First-principles data

At the r2SCAN+rVV10 level, amorphous Si50Li25Sr25 oxide (remark: a learned potential made the glass) shows a mass density ρ_m of 3.106 g/cm^3, a Young's modulus of 67.734 GPa, an average number of nearest neighbors per cation of 4.729, an average bond distance of 2.060 Å and an energy of formation of -3.009 eV atom⁻¹.
At the r2SCAN level, amorphous Zr-B-Ti (25 at.% B and 16 at.% Ti, balance Zr) (remark: a learned potential made the glass) shows a dens. of 5.94 g/cm^3.
According to a learned potential, amorphous silicon lanthanum tantalum oxide (La/(Si+La+Ta) = 0.26, Ta/(Si+La+Ta) = 0.09) has a ρ_mass of 3.835 g/cm^3, an atomic density of 66.455 atoms/nm³ and a coordination number averaged over all cations of 4.916.
At the r2SCAN level, amorphous Co69P20Mo6B5 (remark: a learned potential made the glass) shows a dens. of 8.10 g/cm^3.
At the r2SCAN+rVV10 level, amorphous Ca₁₉.₈O₅₆.₁Al₁₉Si₂.₇Mg₂.₄ (remark: a learned potential made the glass) shows a dens. of 2.92 g/cm^3.
At the r2SCAN level, amorphous Ta-N-B (28 at.% N and 22 at.% B, balance Ta) (remark: a learned potential made the glass) shows a dens. of 13.1 g/cm^3.
At the r2SCAN+rVV10 level, amorphous As-Te-Se (39 at.% Te and 21 at.% Se, balance As) (remark: a learned potential made the glass) shows a mass density ρ_m of 5.092 g/cm^3, a Young's modulus of 18.397 GPa, an average coordination number Z of 2.440, an average bond distance of 2.578 Å and an energy of formation of 0.066 eV atom⁻¹.
At the r2SCAN+rVV10 level, amorphous indium silicon oxide (Si/(In+Si) = 0.26) (remark: a learned potential made the glass) shows a dens. of 5.83 g/cm^3.